Simulation summary

Crystal, Space group, System, Functional, Remark, E_surf [J/m²], experiment
germanium ditelluride, "P-3m1, No. 164", (11-22) surface, r²SCAN+rVV10, perhaps lowered by a distortion, 0.34, -
AgGaSe2O8, "R-3, No. 148", (0001) surface, r²SCAN+rVV10, may be polar, 1.01, -
rubidium disulfide, "P-62m, No. 189", (11-20) surface, r²SCAN, may be polar, 0.33, -
NiLaAs2, "P4/nmm, No. 129", "(112) surface, ISPIN = 1", r²SCAN+rVV10, -, 1.09, -
PdNbTi2, "Fm-3m, No. 225", (110) surface, r²SCAN, -, 2.02, -
K3BrCl2, P-3m1, (10-12) surface, r²SCAN, -, 0.14, -
niccolite (nickel arsenide), -, "(10-11) surface, ISPIN = 1", r²SCAN+rVV10, perhaps lowered by a distortion, 1.19, -
SnCaSe2, "P4/mmm, No. 123", (111) surface, r²SCAN+rVV10, -, 0.56, -
Al5O9B, "Cmc21, No. 36", (021) surface, r²SCAN, may be polar, 1.44, -
BaTi(PO4)2, C2/m, (001) surface, r²SCAN, -, 0.73, -
V3C, Cmcm, (010) surface, r²SCAN, -, 2.60, -
Co2Fe2Ge, "R-3m, No. 166", (10-11) surface, r²SCAN, -, 2.18, -
A15 AuTi3, -, (211) surface, GGA-PBEsol, -, 2.34, -
Li5PS, P63/mmc, (10-11) surface, r²SCAN, -, 0.64, -
B2 strontia, -, (221) surface, r²SCAN, -, 0.47, -
Rb4As2S5, "Cm, No. 8", (001) surface, r²SCAN, -, 0.22, -
Bi5KS8, "C2/m, No. 12", (100) surface, r²SCAN, -, 0.21, -
Ni7Mg2, "C2/m, No. 12", (021) surface, r²SCAN, -, 1.96, -
Zn2GeS4, "I-4, No. 82", (110) surface, r²SCAN, -, 0.65, -
Na2CN2, C2/m, (20-1) surface, r²SCAN, -, 0.37, -
Nb5Ge3, "I4/mcm, No. 140", (211) surface, r²SCAN, -, 2.09, -
NaKS2O7, "P-1, No. 2", (02-1) surface, r²SCAN+rVV10, -, 0.32, -
rutile-type silicon dioxide, -, (210) surface, r²SCAN, -, 1.68, "SiO2 (amorphous): mean surface energy 0.259 J/m² (296 K, surface in air, HF solution calorimetry)"
Tb3Rh7Si4, C2/m, (11-2) surface, r²SCAN, -, 1.82, -